DFT results

hydroxylated α-cristobalite SiO₂(101) (single silanols, 4.9 OH/nm²), band of the Hf-O stretch of OH bonded to Hf (mixed with the bend of OH bonded to Hf; one mode per cell) at the reacting site after the step Hf-O-H* + SiMe3(NMe2) → Hf-O-SiMe3* + HNMe2 (earlier: HfCl4 binds at O-H and loses Cl as HCl, then H2O replaces the grafted group's Cl with OH, releasing HCl (three times)), in-plane cell area of 1.6 nm² / DFT-PBEsol (remark: not checked against measurements; another conformer than in r2SCAN+rVV10; a dipole slope is far from the other methods'; the product may have lower forms; rough, from few k-points) / infrared intensity (per cell, summed over both in-plane directions): 130 km/mol